| formula | case | theory | remark | ¹⁷O NMR quadrupolar coupling parameter C_Q [MHz] |
|---|---|---|---|---|
| amorphous InGaZnO4 of low density (5.24 g/cm³) | O atom (bonded to 1 In and 2 Ga at 1.85 to 2.14 Å), defect-free, quenched sample 7 | r2SCAN with semicore states | such values missed their lab check; a learned potential made the glass | 5.72 |